First-principles data

When FeRh2S4 in P-1, no. 2 (with the lattice vectors of FeRh2Se4) is calculated with HSE06, the largest on-site spin moment is 3.608 μB.
When Mg3Cd2ZnSe6 in P-4m2, no. 115 is calculated with PET-MAD-S 1.6 (machine-learned potential), the lowest ω_opt(Γ) (< 0 if imaginary) is 36.50 1/cm.
We ran r2SCAN-L on Ba6HfSn3O14 in Amm2, no. 38 (remark: doubtful: it includes the strain energy of another functional's geometry) and found that its formation energy per atom is -2.75 eV per atom.
When MgAlInGeO6 in R3, no. 146 (with the lattice vectors of MgAlInSnO6) is calculated with r2SCAN+rVV10, the effective mass of electrons is 0.28 mₑ.
We ran r2SCAN on Lu5CuSe6S2 in R3m, no. 160 and found that its formation energy per atom is -1.89 eV per atom.
When PbCdSTe in I-4m2 is calculated with r2SCAN, the cell volume per atom is 27.8 Å^3/atom.
When C18H10O2 in P2_1/c, no. 14 is calculated with r2SCAN+D4, the cell volume per atom is 9.9 Å^3/atom.
We ran r2SCAN on Mg3P2O8 in Cmce, no. 64 (under biaxial strain of -2% in the (001) plane) and found that its effective mass of electrons is 0.45 mₑ.
When ScCu2Co in P4/mmm is calculated with SevenNet-l3i5 (machine-learned potential), the elastic stiffness constant C44 is 61.82 GPa and the Hill-averaged Poisson ratio is 0.368.
When LaNiO2 in P4/mmm (at 5 GPa) is calculated with OFR2, the cell volume per atom is 12.4 Å^3/atom.
We ran SevenNet-l3i5+D3(BJ) (machine-learned potential) on ordered HgSe0.5Te0.5 in I-42m, no. 121 and found that its formation energy per atom is -0.13 eV per atom.
When HfAuAg4 in F-43m is calculated with LDA (remark: doubtful: it includes the strain energy of another functional's geometry), the formation energy per atom is 0.04 eV per atom.
We ran GFN1-xTB (tight binding) on ordered Sn0.5Si2.5N4 in Pm, no. 6 (remark: doubtful) and found that its effective mass of electrons is 1.20 mₑ.
When Cd5SnS5Se in P3m1, no. 156 is calculated with MACE-MPA-0 (machine-learned potential), the formation energy per atom is -0.49 eV per atom.
We ran PBEsol on Mg2HgZnSeTe3 in P1 and found that its effective mass of electrons is 0.09 mₑ.
We ran r2SCAN+SOC on Mg2TaPt4Si3 in P-4m2, no. 115 and found that its cell volume per atom is 16.9 Å^3/atom.
When MgZr3C2 in P6_3/mmc, no. 194 is calculated with r2SCAN, the lattice parameter a is 3.344 angstrom, the c-axis length is 21.30 angstrom, the density ρ is 5.184 g/cm^3 and the average nearest-neighbor distance ⟨dNN⟩ is 2.458 angstrom.
When 3R-Ta2CS2 in R-3m, no. 166 is calculated with r2SCAN+D3(BJ), the cell volume per atom is 15.8 Å^3/atom.
We ran r2SCAN+rVV10 on SnTe in Pnma, no. 62 and found that its first-shell Te bond distance (max.) is 2.989 angstrom.
We ran evGW0@r2SCAN on Ca3Mg6Sb2NAs3 in P31m, no. 157 and found that its calculated VBM–CBM gap is 2.44 eV.
When Ta3Co7FeAl in P3m1, no. 156 is calculated with SOGGA, the cell volume per atom is 11.9 Å^3/atom.
We ran LDA on Mo3Se2Te4 in P3m1, no. 156 (remark: doubtful: it includes the strain energy of another functional's geometry) and found that its formation energy per atom is -0.41 eV per atom.
When Sc3Ga in Immm is calculated with rMS-RPBEl, the cell volume per atom is 22.4 Å^3/atom.
We ran PET-OMat-S (machine-learned potential) on Ru3Ni3Ge2Si2 in Cm, no. 8 and found that its bulk modulus B0 is 160 GPa.